Simulation summary

hybrid DFT (HSE06) predicts that a sheet of CrNbSe4 in Pmn21 (1 layer) has a theoretical band gap of 0.00 eV.

DFT (LDA) gives a (001)-oriented surface of SnF2 (tin difluoride) in No. 92 (6.3 Å film) a theoretical smallest direct gap of 2.974 eV.

DFT-PBEsol predicts that Ga at the Al position in LiAlO2 (lithium aluminium oxide) in No. 92 (1 in 8) has a lattice constant a of 5.188 Å, a lattice constant c of 6.272 Å, a mean distance from the doped site to its 4 nearest neighbours of 1.843 Å and a change in volume per atom of 0.881 %.

revTPSS predicts that a (010)-oriented surface of ScTaO4 (scandium orthotantalate) in No. 2 (10.2 Å film) has an electron affinity of 0.99 eV.

PBE+D3(BJ) predicts that a neutral Mo vacancy (next to 3 S and 3 Se) in Mo2S3Se in Pmn21 (24-atom cell) has a theoretical gap between filled and empty levels of 0.021 eV.

DFT (r2SCAN) predicts that a (010) slab of Ta2O5 (ditantalum pentoxide) (about 13 Å thick) has an electron affinity of 4.53 eV.

DFT (LDA) gives O at the F position (1-fold site) in SnF4 (stannic fluoride) in No. 139 (under +0.8% of biaxial strain in the (001) plane, 5% O) (remark: doubtful: differences from other cells or methods may come from unequal k-meshes, smearings or other settings) a largest spin moment on one atom of 0.872 μB.

DFT-PBE predicts that a nanosheet of GeS (germanium(II) sulfide) has a lattice constant a of 3.685 Å, a lattice constant b of 4.370 Å, a mean distance to the nearest neighbour of 2.415 Å, a height between the outermost atoms of 2.542 Å and a mean distance from S to its 3 nearest neighbours of 2.460 Å.

DFT-PBE gives Cd at the Ag position in chalcopyrite silver selenogallate (12.5% Cd) a lattice constant a of 6.060 Å, a lattice constant c of 11.46 Å, a mean distance from the doped site to its 4 nearest neighbours of 2.708 Å and a change in volume per atom of 1.726 %.

DFT-PBEsol gives the strontium lanthanum oxide SrLa2O4 in No. 63 a theoretical band gap of 2.71 eV.

Experimentally, TiO2 (TiO2 (B), C2/m) has a band gap of 3.0 eV (n-type). DFT-PBEsol predicts that a (001)-oriented surface of titanium(IV) oxide(B) in No. 12 (12.7 Å film) has a theoretical band gap of 2.45 eV.

DFT-PBE predicts that the orthorhombic iron ditelluride(010) surface (9.2 Å film) (remark: doubtful) has a density of states within about 0.2 eV of the Fermi level of 0.883 states/eV per atom.

DFT-PBEsol predicts that Ge2CSi7 in No. 8 (remark: doubtful: it includes the strain energy of another functional's geometry) has a formation energy of 0.12 eV/atom.

r2SCAN+rVV10 gives the iron nickel boride Fe2NiB3 in No. 63 a density of states within about 0.4 eV of the Fermi level of 0.363 states/eV per atom, a spin polarisation near the Fermi level of -23.33 % and a largest spin moment on one atom of 2.085 μB.

Measurements on FeS (P4/nmm) find a = 3.675, c = 5.03 Å (mackinawite) and a density of 4.3 g/cm³ (mackinawite, natural mineral, minor Ni, calculated from X-ray cell). PBE+D3(BJ) predicts that FeS (iron monosulfide) in No. 129 has a lattice constant a of 3.567 Å, a lattice constant c of 4.851 Å, a density of 4.729 g/cm³, a mean distance to the nearest neighbour of 2.158 Å and a mean spacing of the layers of 4.851 Å.

Stillinger-Weber (force field) predicts that Cd3SSe2 in R3 has a volume of 26.7 Å³/atom.

r2SCAN+D3(BJ) gives a nanosheet of In4Ga2TeSe5 in No. 8 (1 layer) a formation energy of -0.54 eV/atom.

DFT-PBEsol predicts that the (11-20) surface of TiS in P-6m2 (11.3 Å film) has a surface energy of 1.99 J/m2.

In the lab, ZrSSe (P-3m1) shows a band gap of 1.46 eV (single crystal, n-type, approximate). HSE06@PBE predicts that ZrSSe in P3m1 has a theoretical widest gap near the Fermi level of 1.504 eV and a theoretical gap between filled and empty levels of 1.504 eV.

DFT-PBE predicts that neutral Si on the Ge site in ordered PtGe0.5Si0.5 in No. 51 (32-atom cell) has a density of states within about 0.4 eV of the Fermi level of 0.181 states/eV per atom.

PET-OMAD-S (machine-learned potential) predicts that the (010) surface of TiTaSi4 in Amm2 (3.6 Å film) has a surface energy of 2.16 J/m2.

optB88-vdW predicts that As at the Si position in hexagonal niobium disilicide (5.56% As) has a density of states within about 0.4 eV of the Fermi level of 0.329 states/eV per atom.

DFT-PBEsol predicts that intermetallic Ag9In2Sn in No. 10 has a lattice constant a of 5.925 Å, a lattice constant b of 4.073 Å and a lattice constant c of 9.357 Å.

DFT (r2SCAN) gives Ti2PtNiSi2 in Pmn21 a theoretical band gap of 0.00 eV.